First-principles data

When TmCuAl (#189) is calculated with r2SCAN meta-GGA, the lowest energy change on exchanging the positions of two dissimilar atoms is 0.82 eV.
When RhIr$_{3}$ (#187) is calculated with r2SCAN meta-GGA, the lowest energy change on exchanging the positions of two dissimilar atoms is -0.12 eV.
When Fe$_{6}$Sn$_{2}$Si (#189) (elements: metals) is calculated with r2SCAN meta-GGA, the lowest energy change on exchanging the positions of two dissimilar atoms is 0.59 eV.
When MnCo$_{2}$Ga$_{3}$ (#123) is calculated with r2SCAN meta-GGA, the lowest energy change on exchanging the positions of two dissimilar atoms is 0.45 eV.
We ran r2SCAN meta-GGA on chalcopyrite MgSnSb$_{2}$ and found that its lowest energy change on exchanging the positions of two dissimilar atoms is 0.66 eV.
We ran r2SCAN meta-GGA on Ag2CdSnSeS3 (Cm) and found that its lowest energy change on exchanging the positions of two dissimilar atoms is 0.20 eV.
When Cu2HgSnTeSe3 (Cm) is calculated with r2SCAN meta-GGA, the lowest energy change on exchanging the positions of two dissimilar atoms is 0.15 eV.
We ran r2SCAN meta-GGA on Li$_{5}$YS$_{4}$ (#71) and found that its lowest energy change on exchanging the positions of two dissimilar atoms is 1.64 eV.
When CoAl$_{2}$ (#227) is calculated with r2SCAN meta-GGA, the lowest energy change on exchanging the positions of two dissimilar atoms is 1.67 eV.
We ran r2SCAN meta-GGA on CsNaTe (#129) and found that its lowest energy change on exchanging the positions of two dissimilar atoms is 1.63 eV.
When Zr$_{2}$SnN (#194) is calculated with r2SCAN meta-GGA, the lowest energy change on exchanging the positions of two dissimilar atoms is 3.77 eV.
We ran r²SCAN+rVV10 on KZnAs (#194) (elements: metals) and found that its lowest energy change on exchanging the positions of two dissimilar atoms is 2.73 eV.